Simulation summary

r2SCAN run on VO₂F (vanadium dioxide fluoride) [P2₁2₁2₁] finished: bandgap (r2SCAN, SOC not included) = 2.41 eV
r2SCAN run on Ag2 Ba3 S4 [C2/m] finished: bandgap (r2SCAN, SOC not included) = 2.14 eV
r2SCAN run on Cs2 Li1 Nb1 Se4 [Fddd] finished: bandgap (r2SCAN, SOC not included) = 2.16 eV
r2SCAN run on Ga4 Sr1 Te7 [Pmn2₁] finished: bandgap (r2SCAN, SOC not included) = 1.47 eV
r2SCAN run on ordered Na₀.₇₅Li₀.₂₅F [Cmmm] finished: bandgap (r2SCAN, SOC not included) = 7.65 eV
r2SCAN run on RbKGa3 [I4/mmm] finished: bandgap (r2SCAN, SOC not included) = 0.43 eV
r2SCAN run on F3 Ga1 H3 N1 [Aem2] finished: bandgap (r2SCAN, SOC not included) = 6.39 eV
r2SCAN run on Ga1 Ge1 H1 Sr1 [P3m1] finished: bandgap (r2SCAN, SOC not included) = 0.85 eV
r2SCAN run on As1 Li2 S4 Tl1 [I4̄2m] finished: bandgap (r2SCAN, SOC not included) = 1.66 eV
r2SCAN run on K2BaCeO4 [P2/m] finished: bandgap (r2SCAN, SOC not included) = 2.38 eV
r2SCAN run on C₁₇H₁₆N₂ [P1̄] finished: bandgap (r2SCAN, SOC not included) = 2.63 eV
r2SCAN run on Cr2 K1 La1 O8 [P2₁/c] finished: bandgap (r2SCAN, SOC not included) = 2.92 eV
r2SCAN run on Br6 Cs1 Na2 Sb1 [R3] finished: bandgap (r2SCAN, SOC not included) = 3.44 eV
r2SCAN run on F6 Hg3 S2 Si1 [P3̄m1] finished: bandgap (r2SCAN, SOC not included) = 3.44 eV
r2SCAN run on C₁₃H₉CdN₅S₅ [P1̄] finished: bandgap (r2SCAN, SOC not included) = 2.46 eV
r2SCAN run on C₁₃H₁₃NOS [Pc] finished: bandgap (r2SCAN, SOC not included) = 3.36 eV